Rh₂W₅Ta (P4̄m2) | r²SCAN | density ρ 17.29 g/cm3 | average nearest-neighbor distance ⟨dNN⟩ 2.566 Å | unit cell dimension a 4.998 Å | c lattice constant 5.021 Å | average W-site bond length (14 nearest neighbors) 2.909 Å
AuPN2 (I-42d) | r²SCAN | density ρ 9.524 g/cm3 | average nearest-neighbor distance ⟨dNN⟩ 1.833 Å | unit cell dimension a 4.844 Å | c lattice constant 7.609 Å | average Au-site bond length (4 nearest neighbors) 2.411 Å
Cd₃BeS₂Te₂ (Fmm2) | r²SCAN | density ρ 5.200 g/cm3 | average nearest-neighbor distance ⟨dNN⟩ 2.397 Å | unit cell dimension a 8.380 Å | lattice parameter b 8.628 Å | c lattice constant 11.76 Å | average Be-site bond length (4 nearest neighbors) 2.302 Å
hexagonal Pd₂Ge (P6̄2m) | r²SCAN | density ρ 10.52 g/cm3 | average nearest-neighbor distance ⟨dNN⟩ 2.533 Å | unit cell dimension a 6.708 Å | c lattice constant 3.470 Å | average distance from Pd to its 10 nearest neighbors 2.758 Å; vs experiment: density = 10.69 g/cm³ (Fe2P type, X-ray density), a = 6.67 Å (C22)
AlPd₂LaMg (I4̄m2) | GGA-PBEsol | density ρ 6.665 g/cm3 | average nearest-neighbor distance ⟨dNN⟩ 2.725 Å | unit cell dimension a 4.151 Å | c lattice constant 11.66 Å | average Pd-site bond length (5 nearest neighbors) 2.619 Å
Ti₂ZrSe₃H₃I₃ (Cm) | HSE06+D3 | density ρ 5.846 g/cm3 | average nearest-neighbor distance ⟨dNN⟩ 2.345 Å | unit cell dimension a 6.133 Å | lattice parameter b 10.62 Å | c lattice constant 7.331 Å | β angle of the conventional unit cell 106.2 degrees
FeRuTiGe (F4̄3m), -1.5% uniaxial strain along [001] | HSE | density ρ 9.080 g/cm3 | average nearest-neighbor distance ⟨dNN⟩ 2.545 Å | shortest Ge–neighbor distance in the first coordination shell 2.545 Å | maximum first-shell bond length around germanium 2.545 Å | average Poisson strain 0.389 %
NbZrAs (P4/nmm) | r²SCAN | density ρ 7.796 g/cm3 | average nearest-neighbor distance ⟨dNN⟩ 2.755 Å | unit cell dimension a 3.853 Å | c lattice constant 7.433 Å | average Zr-site bond length (5 nearest neighbors) 2.797 Å
tin carbide (SnC) (P6₃mc) | r²SCAN | density ρ 6.747 g/cm3 | average nearest-neighbor distance ⟨dNN⟩ 2.185 Å | unit cell dimension a 3.569 Å | c lattice constant 11.67 Å | average Sn-site bond length (4 nearest neighbors) 2.186 Å
Co₂Nb (Immm) | GGA-PBEsol | density ρ 9.317 g/cm3 | average nearest-neighbor distance ⟨dNN⟩ 2.509 Å | average distance from Co to its 12 nearest neighbors 2.603 Å
ZrPdGe (P63mc) | r²SCAN | density ρ 8.423 g/cm3 | average nearest-neighbor distance ⟨dNN⟩ 2.626 Å | unit cell dimension a 4.289 Å | c lattice constant 6.688 Å | average Zr-site bond length (14 nearest neighbors) 3.052 Å
MnSrGe (P4/nmm) | GGA-PBEsol | density ρ 5.015 g/cm3 | average nearest-neighbor distance ⟨dNN⟩ 2.661 Å | average distance from Ge to its 4 nearest neighbors 2.418 Å
PdPtGeSi (Pmn2₁) | r²SCAN | density ρ 10.68 g/cm3 | average nearest-neighbor distance ⟨dNN⟩ 2.448 Å | unit cell dimension a 3.577 Å | lattice parameter b 5.739 Å | c lattice constant 6.092 Å | average Pd-site bond length (10 nearest neighbors) 2.714 Å
CdPb₄Te₃Se₂ (C2/m) | r²SCAN | density ρ 7.804 g/cm3 | average nearest-neighbor distance ⟨dNN⟩ 3.001 Å | unit cell dimension a 14.00 Å | lattice parameter b 6.343 Å | c lattice constant 9.888 Å | β angle of the conventional unit cell 134.1 degrees
Ag2MnSnS4 (I-42m) | r²SCAN | density ρ 5.258 g/cm3 | average nearest-neighbor distance ⟨dNN⟩ 2.574 Å | unit cell dimension a 7.177 Å | c lattice constant 6.348 Å | average Ag-site bond length (10 nearest neighbors) 3.093 Å; vs experiment: Ag2MnSnS4 (agmantinite, orthorhombic, Pmn21): density = 4.574 g/cm³ (natural mineral, from X-ray cell)
GaSi₅ (P3̄m1) | GGA-PBEsol | density ρ 3.948 g/cm3 | average nearest-neighbor distance ⟨dNN⟩ 2.688 Å | unit cell dimension a 2.734 Å | average Si-site bond length (12 nearest neighbors) 2.734 Å
Pb₄GeS₃Se₂ (I4mm) | r²SCAN | density ρ 7.095 g/cm3 | average nearest-neighbor distance ⟨dNN⟩ 2.781 Å | unit cell dimension a 4.214 Å | c lattice constant 30.46 Å | average Ge-site bond length (6 nearest neighbors) 2.975 Å
CsCl-type IrTi | r²SCAN | density ρ 13.34 g/cm3 | average nearest-neighbor distance ⟨dNN⟩ 2.687 Å | unit cell dimension a 3.103 Å | shortest Ir–X distance (X any atom) 2.687 Å
TaNi₂PO₇ (Cm) | HSE (remark: not the ground state) | density ρ 5.573 g/cm3 | average nearest-neighbor distance ⟨dNN⟩ 1.732 Å | unit cell dimension a 6.333 Å | lattice parameter b 8.464 Å | c lattice constant 5.010 Å | β angle of the conventional unit cell 101.7 degrees
Zn₂GeSiSb₄ (I4̄) | r²SCAN | density ρ 5.334 g/cm3 | average nearest-neighbor distance ⟨dNN⟩ 2.614 Å | unit cell dimension a 6.091 Å | c lattice constant 12.06 Å | average distance from Sb to its 4 nearest neighbors 2.629 Å
Pd₂ZrLuSb₂ (P3̄m1) | GGA-PBEsol | density ρ 10.07 g/cm3 | average nearest-neighbor distance ⟨dNN⟩ 2.794 Å | unit cell dimension a 4.596 Å | c lattice constant 6.509 Å | average Lu-site bond length (14 nearest neighbors) 3.215 Å
W₅Ta₂ (I4/mmm) | r²SCAN | density ρ 18.49 g/cm3 | average nearest-neighbor distance ⟨dNN⟩ 2.759 Å | unit cell dimension a 3.192 Å | c lattice constant 22.58 Å | W-site bond distance averaged over the first neighbor shell 2.908 Å
InNaCs₂Br₄ (P2/m) | HSE | density ρ 3.713 g/cm3 | average nearest-neighbor distance ⟨dNN⟩ 3.303 Å | unit cell dimension a 8.411 Å | lattice parameter b 4.841 Å | c lattice constant 8.404 Å | β angle of the conventional unit cell 109.0 degrees
Ti₃S₃Se₂Te (P3m1) | rVV10 | density ρ 4.410 g/cm3 | average nearest-neighbor distance ⟨dNN⟩ 2.529 Å | unit cell dimension a 3.543 Å | c lattice constant 18.20 Å | Ti-site bond distance averaged over the first neighbor shell 2.499 Å
MoNb₃ (Cmcm) | r²SCAN | density ρ 8.990 g/cm3 | average nearest-neighbor distance ⟨dNN⟩ 2.779 Å | unit cell dimension a 6.525 Å | lattice parameter b 9.052 Å | c lattice constant 4.686 Å | Nb-site bond distance averaged over the first neighbor shell 2.911 Å
SnInAg (R3̄m) | r²SCAN | density ρ 7.676 g/cm3 | average nearest-neighbor distance ⟨dNN⟩ 2.855 Å | unit cell dimension a 4.543 Å | c lattice constant 24.79 Å | average In-site bond length (11 nearest neighbors) 3.242 Å
Rh₂V (Cmcm) | r²SCAN | density ρ 10.55 g/cm3 | average nearest-neighbor distance ⟨dNN⟩ 2.617 Å | unit cell dimension a 2.734 Å | lattice parameter b 13.73 Å | c lattice constant 4.308 Å | average V-site bond length (12 nearest neighbors) 2.669 Å
W2Ru3PtNi2 (Fmmm) | r²SCAN | density ρ 15.11 g/cm3 | average nearest-neighbor distance ⟨dNN⟩ 2.637 Å | unit cell dimension a 7.337 Å | lattice parameter b 7.580 Å | c lattice constant 7.774 Å | average distance from Ru to its 12 nearest neighbors 2.675 Å
AlNi₃Ti₂ (P4/mmm) | GGA-PBEsol | density ρ 6.522 g/cm3 | average nearest-neighbor distance ⟨dNN⟩ 2.535 Å | unit cell dimension a 2.904 Å | c lattice constant 9.021 Å | average Ni-site bond length (8 nearest neighbors) 2.545 Å
ZrHf₃Se₅Te₃ (P3m1) | r²SCAN+rVV10 | density ρ 7.130 g/cm3 | average nearest-neighbor distance ⟨dNN⟩ 2.745 Å | unit cell dimension a 3.826 Å | c lattice constant 25.80 Å | average Zr-site bond length (6 nearest neighbors) 2.789 Å
Cs2AcLaS3O (Pm) | r²SCAN | density ρ 4.845 g/cm3 | average nearest-neighbor distance ⟨dNN⟩ 2.883 Å | unit cell dimension a 7.371 Å | lattice parameter b 4.212 Å | c lattice constant 8.521 Å | β angle of the conventional unit cell 105.4 degrees
Y4SeS5 (P-1) | r²SCAN | density ρ 3.723 g/cm3 | average nearest-neighbor distance ⟨dNN⟩ 2.716 Å | unit cell dimension a 6.814 Å | lattice parameter b 6.841 Å | c lattice constant 6.859 Å | average distance from Se to its 4 nearest neighbors 2.861 Å